Calculated properties

[r2SCAN on r2SCAN+rVV10 geometries] clean Cu(100), surface Cu atom (bonded to 8 Cu, and to Cl of the adsorbate; 0.1 Å above the adsorbate-free surface's top heavy atom; one of 3 alike) beside reacted SiHCl3 (split into Cl2HSi (on Cu) and Cl (on Cu)), 0.99 nm⁻² coverage (remark: other products may be lower): ground-state Bader charge of Cu = 0.14 e, Bader charge of Cu with the core hole (hole charge included) = 0.61 e